First-principles data

At the r²SCAN+rVV10 level, dicobalt hexacarbonyl tert-butylacetylene adsorbed on dried amorphous SiO2, with strained, exposed Si and 1.4 free OH per nm² (molecular adsorption, coverage 0.69 nm⁻²) (remark: one small patch, and a learned potential made the glass; the surface is metastable, as it has a lower form) shows a distortion energy of the surface on adsorption of 0.03 eV, a deformation energy of the adsorbate of 0.02 eV, an interaction energy between the deformed adsorbate and the deformed surface of -0.90 eV and a nonlocal vdW term of the adsorption energy of -0.59 eV.